Simulation summary

compound & case & theory & remark & enthalpy of mixing from the two-dimensional end members ScSbSe$_{2}$Te and ScSbS$_{2}$Te of the same structure type [meV/atom] \\
\hline
Sc2Sb2Se3STe2 & sheet & GGA-PBE & - & -16.21 \\
S3 Sb2 Sc2 Se1 Te2 & sheet & DFT-LDA & doubtful: it includes the strain energy of another functional's geometry & -16.05 \\